- SrB2C2 (space group I4/mcm, No. 140), (101) surface, d_slab = 8.9 Å: GAM electron affinity 2.86 eV
- GeO, S substituting for O in a sheet, 1 in 16: r2SCAN+rVV10 electron affinity 2.95 eV
- SnS (space group P4/nmm), (001) surface, 17.2 Å film: LDA electron affinity 3.72 eV; vs lab value: SnS (Pnma): electron affinity = 3.65 eV (single crystal, 300 K, XPS and IPES)
- MgPb2S2Se (space group P3m1, No. 156), (11-20) surface, d_slab = 4.1 Å: HSE03 electron affinity 2.64 eV
- tetragonal scheelite bismuth vanadate (space group I41/a, No. 88), (101) surface, d_slab = 9.3 Å: LDA electron affinity 3.91 eV
- TaMoSe3Te (space group Cm, No. 8), two-dimensional (2D) nanosheet, 2L: HSE06+D3(BJ) (remark: doubtful) electron affinity 5.17 eV
- anatase (titanium dioxide), (101) surface, d_slab = 14.0 Å: HSE06 electron affinity 4.49 eV; vs lab value: TiO2 (anatase, I41/amd): electron affinity = 3.9 eV
- Li4SrAs2 (space group R-3m, No. 166), (11-20) surface, d_slab = 8.7 Å: PBEsol electron affinity 2.67 eV
- Zn2SiO4 (zinc silicate) (space group I-42m, No. 121), (100) surface, d_slab = 9.4 Å: r2SCAN electron affinity 5.05 eV
- Ca3FeN3 (space group Cmcm, No. 63), (001) surface, d_slab = 12.4 Å: r2SCAN electron affinity 2.96 eV
- bulk Janus 2H-MoSSe, two-dimensional (2D) nanosheet, 1-layer-thick film: LDA (remark: doubtful) electron affinity 4.70 eV
- RhSeI (space group P21/m, No. 11), two-dimensional (2D) nanosheet, 2L: LDA electron affinity 4.46 eV
- MgZn2P2 (space group P-3m1), (11-20) surface, 7.8 Å film: WC electron affinity 3.78 eV
- Ba2ZnAsSb (space group P21/m, No. 11), (100) surface, d_slab = 14.9 Å: vdW-DF3-opt2 electron affinity 2.77 eV
- Cs3RbK2Sb2 (space group P3m1, No. 156), (11-20) surface, d_slab = 6.1 Å: HSE06 electron affinity 1.53 eV
- ZrSnSe4 (space group P21/m, No. 11), two-dimensional (2D) nanosheet, 1-layer-thick film: TASK electron affinity 4.90 eV